First-principles data

Q: What does r2SCAN meta-GGA give for YFe3 (P63/mmc)?
A: The 1D u_rms(Y) at 298 K is 0.077 angstrom and the 1D u_rms(Fe) at 298 K is 0.081 angstrom.

Q: What does r2SCAN meta-GGA give for Ca2VO4Cl (Pbcm)?
A: The 1D u_rms(Ca) at 298 K is 0.094 angstrom, the 1D u_rms(V) at 298 K is 0.072 angstrom, the 1D u_rms(O) at 298 K is 0.100 angstrom and the 1D u_rms(Cl) at 298 K is 0.125 angstrom.

Q: What does r2SCAN meta-GGA give for orthorhombic ErAsTe (Pnma, No. 62)?
A: The 1D u_rms(Er) at 298 K is 0.080 angstrom, the 1D u_rms(As) at 298 K is 0.083 angstrom and the 1D u_rms(Te) at 298 K is 0.079 angstrom.

Q: What does r2SCAN meta-GGA give for BaBi2Al4O12 (I4/m)?
A: The 1D u_rms(Ba) at 298 K is 0.100 angstrom, the 1D u_rms(Bi) at 298 K is 0.056 angstrom, the 1D u_rms(Al) at 298 K is 0.063 angstrom and the 1D u_rms(O) at 298 K is 0.072 angstrom.

Task: estimate the r2SCAN meta-GGA result for Ca2WO5 (C2).
Answer: 1D u_rms(Ca) at 298 K 0.087 angstrom, 1D u_rms(W) at 298 K 0.076 angstrom and 1D u_rms(O) at 298 K 0.101 angstrom

Q: What does r2SCAN meta-GGA give for monoclinic Cu2F5 (C2/c, No. 15)?
A: The 1D u_rms(Cu) at 298 K is 0.077 angstrom and the 1D u_rms(F) at 298 K is 0.102 angstrom.

Q: What does r²SCAN+rVV10 give for trigonal TiAt2 (P-3m1, No. 164)?
A: The 1D u_rms(Ti) at 298 K is 0.137 angstrom and the 1D u_rms(At) at 298 K is 0.132 angstrom.

Q: What does r²SCAN+rVV10 give for rhombohedral BaCaTe2 (R-3m, No. 166)?
A: The 1D u_rms(Ba) at 298 K is 0.110 angstrom, the 1D u_rms(Ca) at 298 K is 0.115 angstrom and the 1D u_rms(Te) at 298 K is 0.107 angstrom.

Task: estimate the r2SCAN meta-GGA result for cubic rubidium fluoride (RbF) (Pm-3m, No. 221).
Answer: 1D u_rms(Rb) at 298 K 0.145 angstrom and 1D u_rms(F) at 298 K 0.142 angstrom

Q: What does r2SCAN meta-GGA give for tetragonal zinc metaarsenite (ZnAs2O4) (P4_2/mbc, No. 135)?
A: The 1D u_rms(Zn) at 298 K is 0.104 angstrom, the 1D u_rms(As) at 298 K is 0.095 angstrom and the 1D u_rms(O) at 298 K is 0.111 angstrom.

Q: What does r2SCAN meta-GGA give for HfTiN2 (I41/amd)?
A: The 1D u_rms(Hf) at 298 K is 0.050 angstrom, the 1D u_rms(Ti) at 298 K is 0.068 angstrom and the 1D u_rms(N) at 298 K is 0.060 angstrom.

Q: What does r²SCAN+rVV10 give for rhombohedral MgGa2Se2S2 (R-3m, No. 166)?
A: The 1D u_rms(Mg) at 298 K is 0.113 angstrom, the 1D u_rms(Ga) at 298 K is 0.099 angstrom, the 1D u_rms(Se) at 298 K is 0.096 angstrom and the 1D u_rms(S) at 298 K is 0.102 angstrom.

Q: What does r2SCAN meta-GGA give for BaGa4 (I4/mmm)?
A: The 1D u_rms(Ba) at 298 K is 0.095 angstrom and the 1D u_rms(Ga) at 298 K is 0.102 angstrom.

Task: estimate the r2SCAN meta-GGA result for monoclinic Ba2WO3F4 (Cc, No. 9).
Answer: 1D u_rms(Ba) at 298 K 0.097 angstrom, 1D u_rms(W) at 298 K 0.077 angstrom, 1D u_rms(O) at 298 K 0.110 angstrom and 1D u_rms(F) at 298 K 0.123 angstrom

Q: What does r2SCAN meta-GGA give for tetragonal FeCo3Ga2 (P4/mmm, No. 123)?
A: The 1D u_rms(Fe) at 298 K is 0.061 angstrom, the 1D u_rms(Co) at 298 K is 0.066 angstrom and the 1D u_rms(Ga) at 298 K is 0.066 angstrom.

Task: estimate the r²SCAN+rVV10 result for Sc3SbTe3 (I4132).
Answer: 1D u_rms(Sc) at 298 K 0.098 angstrom, 1D u_rms(Sb) at 298 K 0.084 angstrom and 1D u_rms(Te) at 298 K 0.097 angstrom